Simulation summary

The reaction CH3* + H* → CH2* + H2(g) (elimination from an adsorbed fragment; the group's H leaves with the other site's H) at two bonded surface atoms (Si-CH3 and C-H) on otherwise H-covered 4H-SiC(11-20) (1.07 nm² cell) was studied in r2SCAN+rVV10 (remark: the path's product lies well above the lowest), where its zero-point correction to the reaction energy to the separated products equals -0.40 eV.

The reaction 1/2 H2(g) → H(surface) on GaAs(110) surface carrying 3.0 adsorbed hydrogen atoms per nm², with no adsorbates beforehand (1.35 nm² slab cell) was studied in HSE06//r2SCAN+rVV10 (remark: r2SCAN+rVV10 missed its lab check on metals), where its integral reaction energy at this coverage, averaged from zero coverage equals -0.09 eV and its mean energy change of the reaction on going from 1.5 nm⁻² to this coverage equals -0.13 eV.

Within r2SCAN ΔSCF on HSE06 geometries, an O atom (bonded to 2 Si at 1.60 to 1.67 Å with an angle of 140°; 3.3 Å from the defect's centre; 0.4 Å into the amorphous SiO2 from the interface) at a Si dangling bond (backed by three Si, a centre of the Pb family) (charge -1; 0.6 Å into the Si0.75Ge0.25 from the interface) in a stack of SiO2/Si0.75Ge0.25(110) strained to Si (remark: atoms' shifts narrowly missed their lab check; one small model of the interface) is found to have an O 1s chemical shift from the average binding energy in the bulk-like region of the amorphous SiO2 in the absence of the defect of -1.53 eV.

Within TASK on r2SCAN geometries, 4H-SiC (P63mc) at a substitutional Bi doping level of 7.6×10²⁰/cm³ (1.56% of C lattice sites) (neutral dopants periodically arranged on hexagonal sites (4 Si neighbors, symmetry 3m), undoped lattice constants from r2SCAN, SOC omitted) (remark: the same calculation in HSE06 missed its lab check; another form is close in energy, and other methods may prefer it) is found to have a calculated band gap change of the undoped host at the same electron concentration in a jellium background of -0.020 eV, a conductivity effective mass of the undoped host with an equal electron concentration in jellium of 0.407 mₑ and a bare plasma frequency ωp of the dopant-free host with equally many electrons in jellium of 1.60 eV.

C on N's site next to S on N's site in BN (F-43m) (charge 0, Cs symmetry) was studied in RPBE at r2SCAN's lattice, where its average distance between the defect C atom and 4 neighboring B atoms equals 1.552 Å.

Within r2SCAN meta-GGA, fluorite PtAl2(110) with 16.2 O atoms per nm², deposited at random and annealed (2 structures sampled and averaged, surface repeat unit of 148 Å²) is found to have a mean Al-O bond length between added atoms and substrate of 1.80 Å.

a single Al adatom at an A step (with a square microfacet) of Ti(0001) was studied in transition-state theory on RPBE with PBEsol's prefactor (remark: the same calculation in r2SCAN+rVV10 missed its lab check on barriers), where its rate constant k(25 °C) per path for terrace hops equals 1.4e+10 s⁻¹, its rate constant k(100 °C) per path for terrace hops equals 4.4e+10 s⁻¹ and its rate constant k(250 °C) per path for terrace hops equals 1.6e+11 s⁻¹.

Within r2SCAN meta-GGA, a Ba dopant on a Mg site (Ba_{Mg}) in ordered Mg0.125Zn0.875Se (F-43m, #216) (alloy with an ordered atomic arrangement) is found to have a Ba–Se nearest-neighbour bond length for charge +1 of 2.90 Å, an off-center displacement of Ba (charge state +1) of 0.90 Å, a Ba–Se nearest-neighbour bond length for charge 0 of 2.96 Å and an off-center displacement of Ba (charge state 0) of 0.86 Å.